When the reaction aniline → NHPh* + H* (by N-H scission, with the H going to the surface's O) on W(110), with half a layer of O in threefold hollows (2×1) (1.13 nm² cell, gas at 10 Pa) is calculated with transition-state theory on optB88-vdW//r2SCAN+rVV10 (remark: r2SCAN+rVV10 missed its lab check on sticking probabilities; the product can fall back, so it assumes a further step that takes 1 s; with estimated vibrations), the log10 of the net rate per site in s⁻¹, ignoring competing reactions (150 °C) is -7.3, the log10 of the net rate per site in s⁻¹, ignoring competing reactions (250 °C) is -8.2, the log10 of the net rate per site in s⁻¹, ignoring competing reactions (350 °C) is -9.2 and the log10 of the net rate per site in s⁻¹, ignoring competing reactions (450 °C) is -9.9.
We ran r2SCAN-D4/SMD//B3LYP-D4 on the aqueous cleavage of the Si-O bond of Si(OSiH3)(OH)2-OSiH3 (a cluster model of SiO2) by two HF (3 further explicit waters, etchant at 1 mol/L, its parts already together, associative path) (remark: this method missed its lab check; in ωB97M-V/SMD it lies below a neighboring minimum, so is no barrier from that side) and found that its Gibbs energy of the second transition state relative to the separated reactants (H transfer, 25 °C) is 34.7 kJ/mol.
We ran r2SCAN+rVV10//rev-vdW-DF2 on the elementary step CH2C(O)CHC(C)O* + * → CH2C(O)CHCC* + O* on Ru(10-11) (remark: not checked against measurements) and found that its reaction energy (each species adsorbed separately) is -0.77 eV.
When the gas-phase oxidative addition Ru(cymene) + H2 → RuH2(cymene) (cymene: p-cymene) is calculated with ωB97X-D3(BJ), the H-H distance (broken bond, in the product) is 1.91 Å, the H-H Mayer bond order (broken bond, in the product) is 0.02, the Ru-H distance (new bond in the product) is 1.60 Å, the Ru-H Mayer bond order (new bond in the product) is 0.91 and the Hirshfeld charge on the Ru in the product is 0.25 e.
When an O atom (bonded to 3 In; 3.59 Å from the defect) at an O vacancy (charge 0; the missing O was bonded to 1 In and 2 Ga; nearest metals Ga at 1.6 Å, In at 1.7 Å, Ga at 2.4 Å, Zn at 2.6 Å and In at 3.4 Å) in amorphous 3:1:1 indium-gallium-zinc oxide is calculated with DFT (r2SCAN) (remark: not checked against measurements; a learned potential made the glass; with the core hole its sign may differ), the initial-state O 1s binding-energy shift (relative to its element's mean in the defect-free film) is -0.12 eV and the initial-state O 1s binding-energy shift (relative to the same atom without the defect) is -0.19 eV.
We ran PBEsol (partly with r2SCAN force constants) + T-matrix on Ta incorporated on the Zn sublattice (Ta_Zn) in ZnInGaO4 (indium gallium zinc oxide) [R3m, No. 160] (ordered structure, +3 charge state) (remark: not checked against measurements; the defect's scattering is probably a little low; a weak resonance can come from the cell's size; the real, disordered material conducts heat much less well) and found that its resonant phonon-scattering frequency is 2.0 THz.
We ran HSE06 on r2SCAN geometries on an O atom (bonded to 2 In and 2 Ga; 2.94 Å from the defect) at an O vacancy holding one H (charge +1; as H on metal; the missing O was bonded to 3 In and 1 Ga; nearest metals In at 2.2 Å, In at 2.3 Å, Zn at 2.8 Å, In at 2.8 Å and Ga at 3.3 Å) in amorphous In-Ga-Zn oxide (In:Ga:Zn = 4:1:1) (remark: such values missed their lab check; a learned potential made the glass) and found that its quadrupole coupling C_Q of ¹⁷O is 4.04 MHz.
We ran B3LYP-D4/C-PCM on the aqueous cleavage of the Si-O bond of SiF2-O in the ring SiF2O(SiH2O) (a cluster model of strained SiO2) by F⁻ (associative pathway, 3 additional explicit waters, etchant concentration 1 mol/L) (remark: this method missed its lab check; rough, as its top isn't a saddle) and found that its Gibbs energy rise at 25 °C (between the two points that set ωB97M-V's barrier) is 37.6 kJ/mol.
When a short-circuited TaC(111)/GaN(0001)/TaC(111) capacitor with a wurtzite film and Ta-terminated electrodes (8 cation planes thick, rock-salt TaC strained to fit the film, single domain, at the interface that the polarization points away from) is calculated with r2SCAN+rVV10 (remark: not checked against measurements; an interface reacted), the distance from the film's outermost cations to the electrode's first plane is 2.72 Å, the buckling of the electrode's first plane is 0.00 Å, the Bader charge of the nearer half of the electrode is 4.68 e/nm², the mean Bader charge of the film's outermost N is -1.64 e and the greatest height of the film's N beyond its outermost cations is 0.62 Å.
We ran DFT (PBEsol) on Pca2₁ ZrO2 with 6.25% Ce on the cation sites ((111) thin film, in-plane biaxial strain +3%, one Zr30Ce2O64 quasirandom supercell, homogeneous ferroelectric switching along the polar/spacer layer-exchange path) (remark: not checked against measurements) and found that its energy of the reversed state relative to the start, with the dopants left in place is 0.0 meV per formula unit and its spontaneous polarization (half the charge switched along c) is 40.7 μC/cm².
We ran r2SCAN+rVV10 on one Sn atom on free-standing monolayer 1T-SnS2 with two S vacancies, one in each face and as close as they can be (remark: not checked against measurements; a trap on the path costs more to leave) and found that its barrier to pass through the sheet from where it lands is 1.42 eV.
We ran DFT (PBEsol) on the tetragonal polymorph of Hf0.5Zr0.5O2 (P42/nmc) with germanium replacing 6.25% of the host cations (stress-free, Hf15Zr15Ge2O64 SQS supercell, one configuration) (remark: the same calculation in r2SCAN+rVV10 missed its lab check; the cell is held, and may deform if free; functionals disagree widely) and found that its mean static permittivity (at fixed strain) is 53.5, its lowest principal static permittivity (at fixed strain) is 20.1, its middle principal static permittivity (at fixed strain) is 60.7 and its highest principal static permittivity (at fixed strain) is 79.9.
When La-doped polar orthorhombic (Pca2_1) ZrO2 with La on 6.25% of cation sites, compensating vacancies on 1.56% and uncompensated vacancies on 1.56% of the O sites (stress-free, Zr30La2O62 SQS supercell, one configuration) is calculated with DFT (PBEsol) (remark: not checked against measurements; the gap is narrow, which makes responses unsure), the Hill bulk modulus is 191 GPa and the Hill shear modulus is 92 GPa.
When H transfer from N2H4* to hfac* to form Hhfac* and NH2NH* on the Rh(111) surface (Hhfac: hexafluoroacetylacetone (enol), hfac: hexafluoroacetylacetonate) is calculated with rev-vdW-DF2 (remark: the saddle has no imaginary mode on a rigid slab), the N-H distance in the transition state (breaking bond) is 1.84 Å, the O-H distance in the transition state (forming bond) is 1.02 Å, the net Bader charge on the adsorbate in the transition state is -0.89 e and the zero-point correction to the forward barrier is -0.03 eV.
When a Pt adatom on Mo(110) (unreacted on the surface) is calculated with r2SCAN+rVV10 (remark: this method missed its lab check), the binding energy against the free atom (positive if bound) is 6.67 eV.
When V_O in amorphous In-Zn-O (In:Zn = 2:1 at. ratio) (realization no. 6 of the 168-atom cell, electron chemical potential at the CBM, atomic reference ½O2) is calculated with HISS (remark: a learned potential made the glass; not checked against measurements), the formation energy at the most stable site (charge +2) is 2.66 eV and the formation energy at the most stable site (charge 0) is 2.77 eV.
We ran PBEsol + Landauer transport on interstitial C at the Σ3 (112)[1-10] STGB in CsCl-structured NiAl (4.98 at/nm² of solute) (remark: the same calculation in r2SCAN missed its lab check on pure metals' clean boundaries) and found that its specific resistance added to the clean boundary's is 0.502 fΩ m², its specific resistance is 0.782 fΩ m², its mean electron reflection probability is 45.1 % and its Landauer conductance per area is 0.5764 ×10¹⁵ S/m².
When the reaction O-[C3H9Si]* + AlMe3 → O-AlMe2* + [C3H9Si]Me (AlMe3 = trimethylaluminium) at a full inhibitor layer of (dimethylamino)trimethylsilane (bound by SiMe3(NMe2) + H* → SiC3H9* + C2H7N; 2.8 per nm²) on amorphous SiO2 with 4.1 OH/nm² (lateral cell area 1.45 nm², under 10 Pa of gas) is calculated with transition-state theory on r2SCAN+rVV10 (remark: not checked against measurements; one patch of a glass that a learned potential made; the slab has a lower form; with estimated vibrations), the log10 of the prefactor of the reaction from the adsorbed state in s⁻¹ (250 °C) is 8.3 and the log10 of the rate constant of the reaction from the adsorbed state in s⁻¹ (250 °C) is -8.1.
When the gas-phase ion-pair formation e⁻ + Ti(CF3)(OMe)3 → Ti(OMe)3⁺ + CF3⁻ + e⁻ is calculated with r2SCAN-D4//ωB97X-D3(BJ) (remark: not checked against measurements), the thermochemical threshold energy at 0 K is 7.56 eV.
When the gas-phase reaction VH4 → VH3 + H is calculated with a collision-limit estimate on ωB97M(2)//PBE0-D3(BJ) (remark: not checked against measurements), the log10 of an upper bound on the high-pressure rate constant in s⁻¹ (200 °C) is -2.6, the log10 of an upper bound on the high-pressure rate constant in s⁻¹ (300 °C) is 0.7 and the log10 of an upper bound on the high-pressure rate constant in s⁻¹ (400 °C) is 3.0.
When an O atom (bonded to 3 Al at 1.77 to 1.83 Å; 2.3 Å into the amorphous Al2O3 from the interface) in a stack of Ge(001) with an overlayer of Al2O3 is calculated with hybrid DFT (HSE06) (remark: one small model of the interface), the intrinsic-atomic-orbital (IAO) charge of O (ground state) is -0.93 e.
When MoCl4 + CH3OH → Mo(CH3O)Cl3 + HCl (gas-phase protonolysis) is calculated with ωB97M-V//ωB97X-D3(BJ), the Eckart tunneling factor at the highest transition state (100 °C) is 1, the Eckart tunneling factor at the highest transition state (200 °C) is 1, the Eckart tunneling factor at the highest transition state (300 °C) is 1 and the Eckart tunneling factor at the highest transition state (400 °C) is 1.
We ran HSE06 + Boltzmann transport with a constant mean free path on HfIr3 [Pm-3m] (r2SCAN structure) (remark: not checked against measurements) and found that its transverse orbital magnetoresistance Δρ/ρ (averaged over three axes, with field times mean free path at 100 T nm) is 0.51 %, its transverse orbital magnetoresistance Δρ/ρ (averaged over three axes, with field times mean free path at 1000 T nm) is 21 %, its longitudinal orbital magnetoresistance Δρ/ρ (averaged over three axes, with field times mean free path at 100 T nm) is 0.23 % and its longitudinal orbital magnetoresistance Δρ/ρ (averaged over three axes, with field times mean free path at 1000 T nm) is 5.6 %.
When an isolated neutral Ni–Se atom pair (energies in the center-of-mass system, collision at zero impact parameter, lowest state found) is calculated with scalar-relativistic Hartree-Fock (remark: not checked against measurements), the distance of closest approach (at 1000 eV) is 0.570 Å and the distance of closest approach (at 3000 eV) is 0.396 Å.
We ran DFT (r2SCAN) on an O atom (bonded to 1 In, 1 Ga and 2 Zn; 3.18 Å from the defect) at an O vacancy (charge 0; the missing O was bonded to 2 In and 2 Zn; nearest metals In at 1.4 Å, Zn at 1.8 Å, Zn at 2.6 Å, In at 2.6 Å and Zn at 3.1 Å) in amorphous 5:1:3 indium-gallium-zinc oxide (remark: such values missed their lab check; a learned potential made the glass) and found that its quadrupole coupling C_Q of ¹⁷O is 2.57 MHz and its field-gradient asymmetry η is 0.76.
When a C atom (in C2H6Ga; bonded to 3 H and Ga; one of 2 alike) of the adsorbed product of the step N-H* + GaMe3 → N-GaMe2* + CH4 on β-Si3N4 (0001) with surface densities of 6.0 nm⁻² for NH2 and 6.0 nm⁻² for NH (surface concentration Γ = 0.67 nm⁻²) is calculated with PBEsol ΔSCF on r2SCAN+rVV10 geometries (remark: not checked against measurements; the product may have lower forms), the core-level C 1s binding-energy shift (relative to C bonded to 3 H and Ga in gaseous GaMe3) is -1.15 eV.
When an ordered monolayer of the amine C18H39N (R-NH2 → RNH2*, R = octadecyl) on bare (111)-oriented copper surface (Γ = 5.21 molecules nm⁻², 2/cell) is calculated with rev-vdW-DF2, the number of gauche bonds in the tails is 0 per cell, the mean number of bonds to the surface is 1 per molecule and the mean bond length from the molecule's N to the surface's Cu is 2.23 Å.
When bis(ethylcyclopentadienyl)ruthenium adsorbed on a full inhibitor layer of aniline (bound by aniline + OH* → C6H6N* + H2O; 2.7 per nm²), less one molecule per cell, on amorphous TiO2 with 4.1 OH/nm² (cell footprint 1.46 nm²) is calculated with transition-state theory on optB88-vdW//r2SCAN+rVV10 (remark: not checked against measurements; one patch of a glass that a learned potential made; with estimated vibrations), the Arrhenius activation energy of molecular desorption (250 °C) is 1.29 eV, the log10 of the rate constant of molecular desorption in s⁻¹ (150 °C) is 2.9, the log10 of the rate constant of molecular desorption in s⁻¹ (250 °C) is 5.9 and the log10 of the rate constant of molecular desorption in s⁻¹ (350 °C) is 7.8.
When W incorporated on the Ti sublattice (W_Ti) in TiSi2 (titanium disilicide) [Cmcm, No. 63] is calculated with LAK + defect scattering theory (remark: not checked against measurements), the residual resistivity in the dilute limit (averaged over directions) is 24.9 μΩ cm per at.%.
When Ga incorporated on the W sublattice (Ga_W) in tungstenite (tungsten disulfide) [P6_3/mmc, No. 194] (dopant-favourable growth limit, (Δμ_Ga, Δμ_W) = (-2.04, -2.74) eV with respect to the elements) is calculated with r2SCAN+rVV10 with HSE06 band edges (remark: a lower state may be missing; not checked against measurements), the formation energy with Fermi level at valence band top (charge 0) is 3.92 eV, the formation energy with Fermi level at valence band top (charge -1) is 4.43 eV and the formation energy with Fermi level in mid gap is 3.64 eV.
We ran r2SCAN on HSE06 geometries on C incorporated on the B sublattice (C_B) in zinc-blende boron nitride (charge 0, spin 1/2, about C3v symmetry, nucleus: B with 4 N at 1.55 to 1.56 Å, 2.35 Å from the atom with the most spin, mean of 3 alike) (remark: this charge is never the stable one) and found that its quadrupole coupling eQVzz/h of ¹¹B is 0.25 MHz and its net spin on the atom (in its Voronoi cell) is 0.019 electrons.
When the gas-phase dissociation Ru(Me-amd)(CO)2 → Ru(Me-amd)(CO) + CO (Me-amd: N,N'-dimethylacetamidinato) is calculated with PBE0-D3(BJ)//ωB97X-D3(BJ) (remark: not checked against measurements), the bond dissociation energy at 0 K is 2.45 eV.